Simulation summary

[hybrid HSE06, Reuss's bound at 300 K] ordered InAs₀.₇₅P₀.₂₅ (Pmm2): Reuss bulk modulus BR at 300 K (HSE06) = 59.4 GPa